First-principles data

formula	case	functional	remark	molecular adsorption energy, E(surface + molecule) − E(surface) − E(molecule) [eV]
TiN(111), with a full layer of O in the places of the next N, and H on one O in three, carrying the product of O-H* + Ru(EtCp)2 → O-Ru(EtCp)* + EtCpH	H2 adsorbed, 0.93 nm² cell	optB88-vdW//r2SCAN+rVV10	not checked against measurements; the precursor's own reaction is doubtful; the reference surface relaxed to a lower form	-0.14
a-HfO₂ (6.7 OH/nm²)	trimethylgallium adsorbed on a full inhibitor layer of (dimethylamino)trimethylsilane (bound by SiMe3(NMe2) + H* → SiC3H9* + C2H7N; 2.5 per nm²), less one molecule per cell,, 1.19 nm² cell	r2SCAN+rVV10	not checked against measurements; one patch of a glass that a learned potential made	-1.10